At the DFT-HSE06 level, a pair made of Hf-site Mg and Hf-site Zr in HfO2 in Pca21, no. 29 (in its lowest form at each charge) (remark: not checked against measurements) shows a lowest principal value of the elastic dipole (positive if it expands the crystal) (charge -2, Fermi level at the valence band top) of -0.1 eV, a middle principal value of the elastic dipole (positive if it expands the crystal) (charge -2, Fermi level at the valence band top) of 5.2 eV and a highest principal value of the elastic dipole (positive if it expands the crystal) (charge -2, Fermi level at the valence band top) of 7.3 eV.
At the HSEsol level, a pair made of Si-site B and antisite O on the N sublattice in sinoite (Si2N2O) (in its lowest form at each charge) (remark: the supercell may bias an open shell's anisotropy; not checked against measurements) shows a lowest principal value of the elastic dipole (positive if it expands the crystal) (charge +1, Fermi level at the valence band top) of -14.2 eV, a middle principal value of the elastic dipole (positive if it expands the crystal) (charge +1, Fermi level at the valence band top) of -9.0 eV and a highest principal value of the elastic dipole (positive if it expands the crystal) (charge +1, Fermi level at the valence band top) of -0.2 eV.
At the DFT-r2SCAN level, a Zn vacancy defect in zinc-blende ZnTe (in its lowest form at each charge) (remark: the spin is unsure; not checked against measurements) shows a lowest principal value of the elastic dipole (positive if it expands the crystal) (charge 0) of -5.0 eV, a middle principal value of the elastic dipole (positive if it expands the crystal) (charge 0) of 1.2 eV and a highest principal value of the elastic dipole (positive if it expands the crystal) (charge 0) of 2.8 eV.
At the DFT-HSE06 level, As on Si's site next to Mg on Si's site in 4H-SiC in P63mc (in its lowest form at each charge) (remark: not checked against measurements) shows a lowest principal value of the elastic dipole (positive if it expands the crystal) (charge -1, Fermi level at the valence band top) of 12.8 eV, a middle principal value of the elastic dipole (positive if it expands the crystal) (charge -1, Fermi level at the valence band top) of 13.2 eV and a highest principal value of the elastic dipole (positive if it expands the crystal) (charge -1, Fermi level at the valence band top) of 15.2 eV.